crystal  space group  method  remark  hole effective mass (harmonic mean over directions) [m₀]
trigonal BaGdO6I  P312  PBEsol  doubtful  4.258
triclinic C5H9I4Hg2NO2  P1  r²SCAN+rVV10  doubtful  1.943